Calculated properties

When tricarbonyl(2,3-dimethylbutadiene)ruthenium adsorbed on (0001) surface of β-Si<sub>3</sub>N<sub>4</sub> with 6.0 OH and 6.0 NH groups per square nanometre (1.50 nm² supercell) is calculated with transition-state theory on optB88-vdW//r2SCAN+rVV10 (remark: not checked against measurements; the slab has a lower form), the Arrhenius E<sub>des</sub> for intact molecular desorption at 250 °C is 0.68 eV, the log10 of the first-order rate constant for molecular desorption in s⁻¹ at 150 °C is 10.1, the log10 of the first-order rate constant for molecular desorption in s⁻¹ at 250 °C is 11.7 and the log10 of the first-order rate constant for molecular desorption in s⁻¹ at 350 °C is 12.8.
We ran rev-vdW-DF2 on two-layer HfS<sub>2</sub> in antiparallel alignment with one layer translated half the way from AbC AcB to AbC BaC stacking (anions in capital letters, lowest plane first, gate-doped equally from both sides, carrier distribution at 300 K, atoms not allowed to move) (remark: not checked against measurements) and found that its electronic free energy relative to AbC AcB stacking with 3×10¹³ electrons per cm² is 11.58 meV per unit cell.
We ran LAK + Boltzmann transport with a constant relaxation time on AgLaMg (space group P-62m, no. 189) (r2SCAN-optimized geometry) (remark: the same calculation in r2SCAN missed its lab check on Hall coefficients for a constant mean free path) and found that its ordinary low-field Hall coefficient R<sub>H</sub> for B ∥ a at 295 K (negative for electrons) is 1.63 ×10⁻¹⁰ m³/C, its low-field ordinary Hall coefficient R<sub>H</sub> at 295 K for B ∥ c is 8.93 ×10⁻¹⁰ m³/C and its directional mean of the ordinary Hall coefficient for ω<sub>cτ</sub> ≪ 1 at 295 K (R<sub>H</sub> < 0 for electrons) is 4.06 ×10⁻¹⁰ m³/C.
When the reaction [C6H6N]* + Ru(tmm)(CO)3 → [C6H6N]Ru(tmm)(CO)2* + CO (Ru(tmm)(CO)3 = tricarbonyl(trimethylenemethane)ruthenium) at a full inhibitor layer of aniline (bound by aniline + OH* → C6H6N* + H2O; 3.9 per nm²) on a-Ta<sub>2</sub>O<sub>5</sub> with a surface OH coverage of 4.7 per nm² (surface cell area 1.27 nm², p = 10 Pa) is calculated with transition-state theory on ωB97M-V//r2SCAN+rVV10 (remark: not checked against measurements; one patch of a glass that a learned potential made; the slab has a lower form; with estimated vibrations), the Arrhenius activation energy of the surface reaction starting from the adsorbed state at 250 °C is 2.05 eV, the log10 k<sub>fwd</sub> (k<sub>fwd</sub> in s⁻¹, adsorbed reactant) at 250 °C is -7.0, the log10 of the rate constant of the reverse reaction in s⁻¹ at 250 °C is 12.4 and the log10 of the reaction probability per surface collision at 250 °C is -19.6.
We ran PBEsol on perovskite-phase BaTiO<sub>3</sub> with 2 interstitial hydrogen and 1 barium vacancy for every 8 formula units (lowest-energy configuration found, zero stress, space group P1, pseudocubic axes with a ≤ b ≤ c) (remark: not checked against measurements; includes local shifts around the defects) and found that its mean Ti polar displacement along the a axis is 0.029 angstrom, its b component of the average Ti polar displacement is 0.112 angstrom and its average polar shift of Ti in the c direction is 0.122 angstrom.
When boron interstitial impurity at the (111) twin interface in MnP-type NiSi (preferred interstitial site, areal solute density 1/1.14 nm⁻²) is calculated with r2SCAN (remark: not checked against measurements), the ΔE for moving the solute from an interstitial site in bulk NiSi to the segregation site (negative = downhill) is -1.77 eV.
When substitutional hydrogen on an oxygen site, H_O, in amorphous indium gallium zinc oxide (In:Ga:Zn = 3:2:1) is calculated with HISS (remark: a learned potential made the glass; not checked against measurements; leaves out sites that trap nothing; some of its traps are shallow in r2SCAN, and may ionise in a larger cell), the standard deviation among sites of the thermodynamic charge transition level (+1/-1) is 0.17 eV and the standard deviation of the (+1/-1) charge transition level over sites, after any downhill hop in each charge state is 0.17 eV.
When aqueous-phase silicon–nitrogen bond hydrolysis assisted by H<sub>3</sub>PO<sub>4</sub> in silicon nitride modeled as the Si(NHSiH<sub>3</sub>)<sub>2</sub>F-NHSiH<sub>3</sub> cluster (explicit solvation by 3 further H2O, 1 mol dm⁻³ etchant, by an associative mechanism) is calculated with PBE0-D3(BJ)/SMD//B3LYP-D4 (remark: this method missed its lab check), the Gibbs energy of the seventh transition state relative to the separated reactants (H transfer, 25 °C) is 10.9 kJ/mol, the relative Gibbs energy of adduct IM7 at 25 °C (separated reactants = 0) is 11.8 kJ mol⁻¹, the Gibbs energy of the eighth transition state relative to the separated reactants (Si-N breaks, 25 °C) is 24.5 kJ/mol and the Gibbs free energy change from the separated reactants to the product complex at 25 °C is -28.5 kJ mol⁻¹.
When the CClBr<sub>2</sub> + F⁺ + 2e⁻ channel in the electron ionization of gas-phase CFClBr<sub>2</sub> is calculated with ωB97M-V//ωB97X-D3(BJ), the thermodynamic threshold energy at 0 K is 21.93 eV.
When the reaction SiI* + H* → HI* + Si* on Si-terminated ZrSi2(021) (axes c < a < b) is calculated with optB88-vdW//rev-vdW-DF2 (remark: not checked against measurements), the ΔE<sub>rxn</sub> (species adsorbed separately) is 1.37 eV.
We ran r2SCAN on r2SCAN+rVV10 geometries on the reaction Si-CH3 + H2O → Si-OH + CH4 of one molecule with one Si-CH3 bond in porous organosilicate glass (SiCOH) with a CH3:Si ratio of 2:3 (Si<sub>27</sub>C<sub>18</sub>O<sub>45</sub>H<sub>54</sub> model) (1.84 Å bond selected for a low-energy activated complex, first shell of 3 O and 1 C for the attacked Si, 3 H and 1 Si for the leaving C, Si–C–neighbor angles 110°, 111°, 111°) (remark: barely checked against measurements; the glass is a bond-switching model; probably about 0.2 eV too low, to judge by coupled cluster on molecules) and found that its reaction barrier measured from the molecule's most stable state beside the bond is 1.95 eV.
When Br* + SiH<sub>4</sub>* → HBr* + SiH<sub>3</sub>* on Si-terminated Mo<sub>3</sub>Si(110) is calculated with optB88-vdW//rev-vdW-DF2 (remark: the same calculation in rev-vdW-DF2 missed its lab check), the E<sub>act</sub> vs. separately adsorbed reactants is 1.40 eV.
We ran PBEsol on B1-phase ZnO with Na occupying 25% and Ga occupying 25% of cation sites (relaxed lattice parameters and positions (zero stress), one Zn<sub>24</sub>Na<sub>12</sub>Ga<sub>12</sub>O<sub>48</sub> SQS, no configurational averaging) (remark: the same calculation in HSE06 missed its lab check) and found that its calculated energy gap (counting any defect levels) is 1.39 eV.
We ran HSE06 on r2SCAN geometries on an O atom (bonded to 1 In and 2 Ga at 1.78 to 2.11 Å) in non-crystalline InGaZnO<sub>4</sub> formed by cooling at 270 kelvin per picosecond (pristine structure from quench run 5) (remark: such values missed their lab check; a learned potential made the glass) and found that its C_Q (e²qQ/h) of ¹⁷O is 5.45 MHz.
We ran r2SCAN+rVV10//rev-vdW-DF2 on N<sub>2</sub>(ads) → 2 N(ads) on Mo(111) (remark: not checked against measurements) and found that its ΔE<sub>rxn</sub> (species adsorbed separately) is -1.78 eV.
When one F atom replacing one O atom in amorphous In-Ga oxide (In:Ga atomic ratio 2:1) (in place of an O atom that was bonded to Ga at 1.92 and 1.93 Å and In at 2.12 and 2.17 Å, Fermi level at the bottom of the conduction band, with 1/2 F<sub>2</sub> and 1/2 O<sub>2</sub> as references) is calculated with DD-PBE0 (remark: a learned potential made the glass; not checked against measurements; one site in one model), the formation energy at charge +1 is -0.43 eV and the formation energy at charge -1 is 1.88 eV.
We ran B3LYP-D4/C-PCM on the intermediate in the aqueous cleavage of the Si-O bond of Si(CH3)3-OSi(OH)3 (a cluster model of a silylated oxide or low-k film) by NH2O⁻ (3 further explicit waters, etchant at 1 mol/L, associative path; at this point: adduct) and found that its Si–O(leaving group) distance is 1.942 angstrom.
We ran ωB97X-D3(BJ) on gaseous MePO3H2 (name: methylphosphonic acid) and found that its Hirshfeld group charge of CH<sub>3</sub> is 0.05 e, its net atomic charge of phosphorus in the Hirshfeld scheme is 0.48 e, its partial charge per OH group (Hirshfeld) is -0.05 e and its Hirshfeld atomic charge of the O with no bonds to H is -0.44 e.
When the reaction Al(Cp)* → Al* + (Cp)* on Al-terminated RuAl(100) is calculated with rev-vdW-DF2 (remark: this method puts whole depositions too far uphill), the ΔE<sub>rxn</sub> (species adsorbed separately) is -0.34 eV.
We ran r2SCAN on gallium-doped Hf<sub>0.5</sub>Zr<sub>0.5</sub>O<sub>2</sub> in the polar Pca2_1 phase, Ga on 6.25% of cation sites with compensating V_O on 1.56% of O sites ((111) film, +2% biaxial strain, Hf<sub>15</sub>Zr<sub>15</sub>Ga<sub>2</sub>O<sub>63</sub> SQS cell, single domain, axis 1 = long axis, axis 3 ∥ P (fluorite reference)) (remark: not checked against measurements; functionals disagree widely) and found that its piezoelectric modulus e<sub>33</sub> is -2.71 C/m2.
When the reaction O-H* + Ru(tmm)(CO)3 → O-Ru(CO)3(tmm·H)* (Ru(tmm)(CO)3 = tricarbonyl(trimethylenemethane)ruthenium) at a full inhibitor layer of (tert-butyl)(dimethylamino)dimethylsilane (bound by SiMe2(tBu)(NMe2) + H* → SiC6H15* + C2H7N; 2.1 per nm²), less one molecule per cell, on amorphous SiO2 with 4.1 OH per nm² (1.45 nm² cell, gas at 10 Pa) is calculated with transition-state theory on HSE06-D3(BJ)//r2SCAN+rVV10 (remark: not checked against measurements; from a constrained structure, not a true saddle; one patch of a glass that a learned potential made; the product can fall back, so it assumes a further step that takes 1 s; the slab has a lower form; with estimated vibrations), the log10 of the site-normalized net reaction rate in s⁻¹ at 150 °C, with competing channels neglected is -11.1, the log10 of the site-normalized net reaction rate in s⁻¹ at 250 °C, with competing channels neglected is -11.7 and the log10 of the site-normalized net reaction rate in s⁻¹ at 350 °C, with competing channels neglected is -12.1.
When a Hf atom (in C6H18HfN3; bonded to 3 N, and to 3 O of the surface) of the adsorbed product of the step O-H* + Hf(NMe2)4 → O-Hf(NMe2)3* + HNMe2 on hydroxylated hexagonal La2O3(0001), with 10.0 OH per nm² (coverage 0.83 per nm²) is calculated with PBEsol ΔSCF on r2SCAN+rVV10 geometries (remark: its lab check passed, but had no case like this; one of several forms of this termination; the surface is metastable, as it has a lower form; its calibration, in a metal, may not carry over; the product may have lower forms; a little less sure, as it converged slowly; less sure for a transition metal in a compound), the binding energy E<sub>b</sub> of the hafnium 4f7/2 level with respect to the vacuum level of the surface without adsorbates (calibrated to one measured line) is 18.36 eV.
We ran r2SCAN on the 12 non-hydroxyl O atoms (those within 4 Å of the defect) at interstitial H (charge +1; as a hydroxyl; nearest metals Ga at 2.4 Å, Zn at 2.5 Å, Ga at 2.5 Å, Ga at 2.8 Å and In at 2.9 Å) in amorphous In-Ga-Zn-O (In:Ga:Zn = 2:2:1) (remark: not checked against measurements; a learned potential made the glass; includes a lasting rearrangement of the glass; without the cell's charged background, about 0.2 eV higher per unit of positive charge) and found that its mean initial-state chemical shift in O 1s binding energy with respect to the same sites in the defect-free host is -0.10 eV.
We ran dielectric-dependent r2SCAN hybrid on r2SCAN geometries on the Shockley partial of 30° character in SZn (space group F-43m, no. 216) (Burgers vector 1/6⟨112⟩, line along ⟨110⟩, glide plane (111), core structure: glide set, unreconstructed, dipole array with cores 18 Å apart) (remark: not checked against measurements) and found that its total energy per unit length of dislocation line, E<sub>core</sub> + E<sub>el</sub> + E<sub>SF</sub>, S/Zn core average is 0.352 eV/Å.